At the DD-RSH-CAM level, S on the N site in hexagonal boron nitride shows a distance from the S atom to its nearest neighbour, B (charge +1) of 1.79 Å, a displacement of the S atom from the lattice site (charge +1) of 0.75 Å, a distance from the S atom to its nearest neighbour, B (charge 0) of 1.82 Å, a displacement of the S atom from the lattice site (charge 0) of 0.97 Å, a distance from the S atom to its nearest neighbour, B (charge -1) of 1.86 Å and a displacement of the S atom from the lattice site (charge -1) of 1.17 Å.